Computed values

compound  symmetry  theory  largest Pockels coefficient [pm/V]  largest n3r [pm/V]  largest n3r over the permittivity along the field [pm/V]
Ba3CrO6  Cmc2_1  r2SCAN  10.7  103  7.06